Computed values

With PET-OMat-S (machine-learned potential), we obtain for a Cd substitutional on Ag in AgAu [R3̄m] (1 of 16 replaced) an energy of substitution of -0.24 eV.

Calculations on MgCd₃Zn₄O₈ [P3m1] with MACE-MPA-0+D3(BJ) (machine-learned potential) yield a cell volume per atom of 13.7 Å3/atom.

Calculations on an Al substitutional on Fe in ScTaFe₂ [Fm3̄m] (1 of 16 replaced) with PBEsol yield a lattice constant a of 6.086 angstrom, a mean distance between the dopant and its 8 nearest neighbours of 2.701 angstrom and an atomic volume change ΔΩ/Ω0 of 1.508 %.

With HSE06@PBE, we obtain for the (001) facet of HfNF [P1̄] (slab thickness = 15.9 Å) a VBM depth below vacuum of 6.12 eV.

Calculations on a Zn substitutional on As in Au₃AsS₃ [R3c] (1 of 4 replaced) with PET-OMat-S (machine-learned potential) yield an energy of substitution of -0.18 eV.

Calculations on Si₃SnC₂ [P321] with LDA yield an E_f of 0.31 eV/atom.

Calculations on the (112̄0) facet of InGaAsSb [R3m] (slab thickness = 4.4 Å) with PET-OMAD-S (machine-learned potential) yield a specific surface energy of 0.36 J/m².

Calculations on a sheet of Bi2Sb4Se9 with PBE+D3(BJ) yield a VBM depth below vacuum of 5.46 eV.

Calculations on the (110) facet of HfSnS₄ [Imma] (slab thickness = 7.7 Å) with HSE06@PBE yield an electron affinity of 4.94 eV.

With PBEsol+D3(BJ), we obtain for the (112̄0) facet of NaBiF₄ (sodium bismuth tetrafluoride) [R3̄m] (slab thickness = 4.1 Å) a specific surface energy of 0.55 J/m².

With PBEsol, we obtain for Y₂LaScSi₄O₁₄ [C2] (remark: doubtful: it includes the strain energy of another functional's geometry) an E_f of -3.26 eV/atom.

Calculations on a sheet of 1T-titanium(IV) selenide (1 monolayer) with LDA yield an electron work function of 5.53 eV.